Computed values

r2SCAN+rVV10 run on pristine cubic TaN(100), distorted, reaction Mo(PhEt)2 → C16H19Mo* + H* (by C-H scission, with the H going to the surface's N; Mo(PhEt)2 = bis(ethylbenzene)molybdenum), 1.54 nm² periodic slab model (remark: a structure isn't fully relaxed; the ideal slab's distortion is peculiar to this cell) finished: dTS(H–N) of the bond formed in the reaction = 1.39 angstrom, C–H separation at the saddle point for the bond that breaks = 1.51 angstrom, lower limit on the imaginary-mode wavenumber at the TS = 1476 cm^-1
r2SCAN+rVV10 run on bare (100) face of TiN, reaction Hf(MeCp)2Me2 → C14H19Hf* + H* (by C-H scission, with the H going to the surface's N; Hf(MeCp)2Me2 = dimethylbis(methylcyclopentadienyl)hafnium), 1.78 nm² periodic slab model finished: dTS(H–N) of the bond formed in the reaction = 1.27 angstrom, C–H separation at the saddle point for the bond that breaks = 1.44 angstrom, lower limit on the imaginary-mode wavenumber at the TS = 1155 cm^-1
r2SCAN+rVV10 run on disordered RuO2 adlayer on Ru(0001) with surface OH coverage of 3.8 per nm² (model of native RuOx on Ru), reaction C6H6N* + H2O → aniline + OH* at a full inhibitor layer of aniline (bound by aniline + OH* → C6H6N* + H2O; 3.8 per nm²), 1.57 nm² periodic slab model (remark: one patch of a glass that a learned potential made) finished: dTS(H–N) of the bond formed in the reaction = 1.27 angstrom, O–H separation at the saddle point for the bond that breaks = 1.21 angstrom, lower limit on the imaginary-mode wavenumber at the TS = 790 cm^-1, zero-point energy difference between the transition state and the separated reactants = 0.04 eV